Simulation summary

rev-vdW-DF2 gives a neutral missing selenium atom (next to 1 Sn and 2 Ti) in TiSn₂PtSe₈ (P2/m, #10) (24-site supercell) a density of electronic states g(E) within roughly 0.4 eV on either side of the Fermi level of 0.236 states/eV per atom.
r2SCAN meta-GGA gives IrMoO₅ (Amm2, #38) a length of lattice vector a of 3.749 angstrom, a unit-cell parameter b of 3.909 angstrom and a c of 12.36 angstrom.
OFR2 gives a (11-20)-oriented slab of SrCu (thickness ≈ 8 Å) a work function φ of 2.83 eV.
DFT (PBEsol) predicts that a palladium dopant on an iridium site in YIrZn (Cmcm, #63) (sublattice concentration 1/12) has a density of electronic states g(E) within roughly 0.4 eV on either side of the Fermi level of 0.489 states/eV per atom.